Calculated properties

a mean-field microkinetic model on rev-vdW-DF2 (worse than guessing on published processes) gives thermal atomic layer deposition of rhodium on Rh(111) by sequential exposure to Rh(EtCp)(CO)2, CH$_3$CH$_2$I and H$_2$ (doses: 10 Pa for 2 s then 100 Pa for 10 s then 100 Pa for 10 s, with 5 s purges) (remark: this model missed its lab check; the model has no sink for the precursor's carbon, so any that stays limits growth; by-products leave only because the model's crowding weakens their binding; self-limited growth) a net GPC (Rh, 400 °C) of 5.1 atoms/nm².
a mean-field microkinetic model on optB88-vdW//rev-vdW-DF2 (worse than guessing on published processes) predicts that thermal ALD of RhSi on Si-terminated MnP-type RhSi(011) (axes b < a < c) from [RhCl(PF3)2]2, then SiH2I2 (doses: 10 Pa for 2 s then 100 Pa for 10 s, with 5 s purges) (remark: this model missed its lab check; growth from the precursor alone may be false; some by-products' volatility is assumed; saturation is unsure, as dense layers rebuild the surface; self-limited growth) has a net GPC (Rh, 300 °C) of 5.2 atoms/nm² and a net GPC (Si, 300 °C) of 7.0 atoms/nm².